Crystal & Space group & System & Theory & Remark & Result & experimental value \\
\hline
SrLaZn$_2$Si$_2$ & P-3m1 & - & WC & - & cell volume per atom 22.5 Å³ per atom & - \\
In5N2Sb3 & Imm2 & at 1 GPa & r2SCAN meta-GGA & - & electronic density of states near the Fermi level (within about 0.2 eV) 0.236 states/eV per atom & - \\
Mg$_2$Y$_6$N & Fm-3m & - & MACE-MPA-0 (machine-learned potential) & - & cell volume per atom 26.7 Å³ per atom & - \\
Pt$_{10}$PbSi & Pmmm & - & r2SCAN+rVV10 & - & cell volume per atom 15.5 Å³ per atom & - \\
Cd$_3$Zn$_3$SeTe$_5$ & P2/m & at 3 GPa & r2SCAN meta-GGA & - & a-axis length 7.076 Å; b lattice parameter 4.065 Å; unit-cell edge length c 10.02 Å; mass density 7.208 g/cm³; mean nearest-neighbor separation 2.783 Å; minimum distance from Zn to its nearest neighbors 2.713 Å & - \\
orthorhombic chromium monoboride & - & +3% shear strain between [001] and [010] & HSE06 hybrid DFT & - & calculated band gap 0.00 eV & unstrained CrB (orthorhombic, Bf type, Cmcm): band gap = 0 eV (metallic, no gap) \\
Mg$_2$RhAl$_3$ & R-3m & - & WC & doubtful: it includes the strain energy of another functional's geometry & heat of formation -0.42 eV atom⁻¹ & - \\
WFe$_2$Ni & P4/mmm & +1.6% biaxial strain in the (001) plane, other dimensions held & GGA-PBEsol & doubtful: the k-mesh, or the interpolation on it, may be too coarse & MAE (positive for easy axis) 0.112 meV atom⁻¹; magnetocrystalline anisotropy energy per unit volume (positive values favor an easy axis) 1.519 MJ/m³ & - \\
MnCoPd$_2$Fe$_8$ & I4mm & - & MACE-MPA-0 (machine-learned potential) & - & cell volume per atom 12.7 Å³ per atom & - \\
LiGaSTe & P3m1 & - & DFT-LDA & - & electronic density of states near the Fermi level (within about 0.2 eV) 0.310 states/eV per atom & - \\
Mg$_2$Hg$_3$Zn$_2$Te$_7$ & R3m & -1.5% biaxial strain in the (10-10) plane & GGA-PBEsol & - & elastic strain energy 3.098 meV atom⁻¹; avg. in-plane stress (+ = tension) -1.006 GPa & - \\
WRuIr$_2$O$_8$ & Cmm2 & - & AM05 & - & electronic density of states near the Fermi level (within about 0.4 eV) 0.491 states/eV per atom & - \\
aluminium telluride (Al$_2$Te$_3$) & Imm2 & - & HSE06 hybrid DFT & - & calculated minimum direct band gap 1.792 eV; harmonic mean of the directional hole effective masses 0.670 m0 & Al2Te3 (hexagonal, P63mc): band gap = 2.2 eV \\
Sr$_3$CdO$_4$ & Pm-3m & - & GGA-PBEsol & - & cell volume per atom 15.8 Å³ per atom & - \\
TaNb$_2$Co$_2$Al$_7$ & Cm & - & MS2 & - & electronic density of states near the Fermi level (within about 0.4 eV) 0.618 states/eV per atom & - \\
Ag2InAsS4 & Aem2 & - & M06-SX & doubtful: the cells may differ in a second way, such as a distortion that only some of them made, so their differences needn't come from the stated change & calculated band gap 2.55 eV & - \\
Hf$_4$Pd & I4/mmm & - & MACE-MPA-0 (machine-learned potential) & - & cell volume per atom 20.6 Å³ per atom & - \\
Pb3Si13 & R3m & at 6 GPa & GGA-PBEsol & - & cell volume per atom 21.4 Å³ per atom & - \\
Ta$_8$Pb & I4/mmm & - & GGA-PBEsol & - & cell volume per atom 18.3 Å³ per atom & - \\
C$_4$H$_{20}$Cl$_6$Ir$_2$O$_6$ & P-1 & -3% uniaxial strain along [100] & HSE06+D3 & - & d$_{max}$ from C to its first coordination shell 1.090 Å; mean lateral strain ε$_{lat}$ 0.763 % & - \\
PdPt3Si4 & P-1 & -4.5% uniaxial strain along [100], other dimensions held & HSE06 hybrid DFT & - & calculated band gap 0.00 eV & - \\
pearl ash (K$_2$CO$_3$) & P2$_1$/m & - & r2SCAN meta-GGA & - & heat of formation -1.87 eV atom⁻¹ & K2CO3 (P21/c): formation enthalpy = -1151 kJ/mol (298 K) \\
Ba$_5$Ga$_5$Sn & P-6m2 & -2.4% biaxial strain in the (0001) plane & GGA-PBEsol & - & cell volume per atom 29.3 Å³ per atom & - \\
α-phosphorus(V) nitride & C2/c & - & GGA-PBEsol & - & VRH shear modulus G 85.04 GPa; Young's modulus (Voigt–Reuss–Hill average) 211.9 GPa; ν$_{VRH}$ 0.246; longitudinal acoustic velocity (polycrystalline average) 9.619 km s⁻¹; v$_t$ (polycrystal) 5.582 km s⁻¹ & - \\
In$_6$NSb$_2$PAs$_2$ & Cm & -1.2% biaxial strain in the (001) plane & r2SCAN meta-GGA & - & a-axis length 15.76 Å; b lattice parameter 4.192 Å; unit-cell edge length c 10.23 Å; mass density 5.754 g/cm³; mean nearest-neighbor separation 2.498 Å; minimum distance from Sb to its nearest neighbors 2.750 Å & - \\
Na$_6$CdSn$_2$ & C2/m & at 6 GPa & r2SCAN meta-GGA & - & a-axis length 9.564 Å; b lattice parameter 5.161 Å; unit-cell edge length c 8.474 Å; mass density 3.878 g/cm³; mean nearest-neighbor separation 2.894 Å; minimum distance from Na to its nearest neighbors 2.968 Å & - \\
IrSeBr & Pmmn & at 2 GPa & HSE06+D3(BJ) & - & calculated band gap 0.68 eV & - \\
LuFeZn4 & F-43m & - & PET-OMat-S (machine-learned potential) & - & VRH shear modulus G 49.29 GPa; Young's modulus (Voigt–Reuss–Hill average) 125.1 GPa; second-order elastic constant C$_{11}$ 149.1 GPa; second-order elastic constant C$_{12}$ 60.65 GPa; second-order elastic constant C$_{44}$ 52.99 GPa; ν$_{VRH}$ 0.269 & - \\
CoAl$_2$ & Fm-3m & - & EAM (force field) & - & cell volume per atom 16.8 Å³ per atom & - \\
HfNbCoSi$_2$ & I-4m2 & - & DFT-LDA & - & frequency of the lowest Γ-point optical mode (negative values denote imaginary frequencies) -131.9 cm^-1 & - \\
D022 niobium trialuminide & I4/mmm & -1% biaxial strain in the (110) plane & v2-sregTM & - & electronic density of states near the Fermi level (within about 0.2 eV) 0.157 states/eV per atom; avg. Fermi velocity v$_F$ 2.875 10⁵ m/s & - \\
SrLi$_4$Ge$_3$ & P4/mmm & - & DFT-LDA & - & electronic density of states near the Fermi level (within about 0.2 eV) 0.460 states/eV per atom & - \\